{"formula": "ordered BaPt3Sn0.5Ge0.5", "sg": "C2/m", "case": "neutral point defect Ge_Pt (site 2 of 2), 30-atom supercell, elemental reference states", "xc": "HSE06 hybrid DFT", "remark": "doubtful: it includes the strain energy of another functional's geometry", "defect formation enthalpy ΔHf [eV]": 1.0}
{"formula": "NiBa3Sb2O9", "sg": "P-3m1", "case": "neutral point defect Va_Ba (site 1 of 2), 30-atom supercell, elemental reference states", "xc": "WC", "remark": "doubtful: it includes the strain energy of another functional's geometry", "defect formation enthalpy ΔHf [eV]": 9.0}
{"formula": "PdRb2N2O4Cl2", "sg": "Cmce", "case": "neutral point defect Cu_i, 44-atom supercell, elemental reference states", "xc": "r2SCAN+D3(BJ)", "defect formation enthalpy ΔHf [eV]": 2.0}
{"formula": "CrTiWN3", "sg": "P3m1", "case": "neutral Cr-on-W antisite, 24-atom cell, from the pure elements", "xc": "vdW-DF2", "remark": "doubtful: it includes the strain energy of another functional's geometry", "defect formation enthalpy ΔHf [eV]": -0.7}
{"formula": "Co6SrS8", "sg": "R-3", "case": "neutral point defect Va_Co, 30-atom supercell, elemental reference states", "xc": "r2SCAN-L", "remark": "doubtful: it includes the strain energy of another functional's geometry", "defect formation enthalpy ΔHf [eV]": 1.1}
{"formula": "Al9YCa2", "sg": "R-3m", "case": "neutral point defect Va_Al (site 3 of 3), 48-atom supercell, elemental reference states", "xc": "MS0", "remark": "doubtful: it includes the strain energy of another functional's geometry", "defect formation enthalpy ΔHf [eV]": 0.9}
{"formula": "zirconium monogermanide", "sg": "Cmcm", "case": "neutral point defect Ge_i, 24-atom host supercell, Zr-rich regime", "xc": "MACE-MPA-0 (machine-learned potential)", "defect formation enthalpy ΔHf [eV]": 6.0}
{"formula": "SnCdAsSb", "sg": "I212121", "case": "neutral point defect Cd_Sb, 32-atom supercell, elemental reference states", "xc": "r2SCAN meta-GGA", "defect formation enthalpy ΔHf [eV]": 1.2}
{"formula": "AlIn5As5Sb", "sg": "P3m1", "case": "neutral point defect Va_As (site 5 of 5), 36-atom supercell, elemental reference states", "xc": "PET-OMat-S (machine-learned potential)", "defect formation enthalpy ΔHf [eV]": 2.4}
{"formula": "Al5Co6Ta", "sg": "Cmmm", "case": "neutral point defect Va_Al (site 3 of 3), 36-atom supercell, elemental reference states", "xc": "DFT (PBEsol)", "defect formation enthalpy ΔHf [eV]": 3.1}
{"formula": "ordered Zr2.5Ti2.5Ge3", "sg": "Amm2", "case": "neutral point defect Va_Ti (5-fold site), 32-atom supercell, elemental reference states", "xc": "PET-OMat-S (machine-learned potential)", "defect formation enthalpy ΔHf [eV]": 2.8}
{"formula": "dicopper trioxide", "sg": "Cmmm", "case": "neutral point defect Cu_i, 30-atom host supercell, Cu-rich regime", "xc": "r2SCAN+rVV10", "defect formation enthalpy ΔHf [eV]": 0.3}
{"formula": "ZnIr2Cr", "sg": "P4/mmm", "case": "neutral point defect Va_Cr, 32-atom supercell, elemental reference states", "xc": "HSE06 hybrid DFT", "remark": "doubtful: it includes the strain energy of another functional's geometry", "defect formation enthalpy ΔHf [eV]": 2.0}
{"formula": "ordered BiSbS1.5Te1.5", "sg": "C2/m", "case": "neutral point defect Va_Te (6-fold site), 30-atom supercell, elemental reference states", "xc": "HSE06+D3(BJ)", "remark": "doubtful: it includes the strain energy of another functional's geometry", "defect formation enthalpy ΔHf [eV]": 2.3}
{"formula": "GaIn2P2As", "sg": "P-3m1", "case": "neutral point defect Va_P, 24-atom supercell, elemental reference states", "xc": "r2SCAN meta-GGA", "defect formation enthalpy ΔHf [eV]": 0.0}
{"formula": "AlAg7", "sg": "C2/m", "case": "neutral point defect Va_Ag (next to 12 Ag), 32-atom host supercell, Ag-rich regime", "xc": "PET-MAD-S 1.6 (machine-learned potential)", "defect formation enthalpy ΔHf [eV]": 0.9}
{"formula": "ordered Sc0.5In0.5N", "sg": "C2/c", "case": "neutral point defect Sc_In, 32-atom supercell, elemental reference states", "xc": "r2SCAN meta-GGA", "defect formation enthalpy ΔHf [eV]": -4.6}
{"formula": "ordered MoVS2.5Te1.5", "sg": "P3m1", "case": "neutral point defect Va_Te (site 1 of 3), 36-atom supercell, elemental reference states", "xc": "N12", "remark": "doubtful: it includes the strain energy of another functional's geometry", "defect formation enthalpy ΔHf [eV]": 2.1}
{"formula": "Al4MoTi", "sg": "I-4m2", "case": "neutral point defect Va_Mo, 48-atom supercell, elemental reference states", "xc": "PET-OMat-S (machine-learned potential)", "defect formation enthalpy ΔHf [eV]": 0.4}
{"formula": "YScO3", "sg": "R-3", "case": "neutral Sc vacancy, 40-atom cell, from the pure elements", "xc": "HSE06 hybrid DFT", "remark": "doubtful: it includes the strain energy of another functional's geometry", "defect formation enthalpy ΔHf [eV]": 14.4}
{"formula": "GaPt4Ca2Si3", "sg": "P-4m2", "case": "neutral point defect Pt_Si (5-fold site), 40-atom supercell, elemental reference states", "xc": "DFT (PBEsol)", "defect formation enthalpy ΔHf [eV]": 1.5}
{"formula": "Co3IrSc2", "sg": "R-3m", "case": "neutral point defect Sc_Ir, 24-atom supercell, elemental reference states", "xc": "PET-OMat-S (machine-learned potential)", "defect formation enthalpy ΔHf [eV]": 2.3}
{"formula": "BeZnTe2", "sg": "Cm", "case": "neutral Te vacancy (site 3 of 4), 32-atom cell, from the pure elements", "xc": "r2SCAN+SOC", "remark": "doubtful: it includes the strain energy of another functional's geometry", "defect formation enthalpy ΔHf [eV]": 3.3}
{"formula": "Al2Au4Mn", "sg": "I4/mmm", "case": "neutral point defect Mn_i, 28-atom supercell, elemental reference states", "xc": "PET-OMat-S (machine-learned potential)", "defect formation enthalpy ΔHf [eV]": 0.0}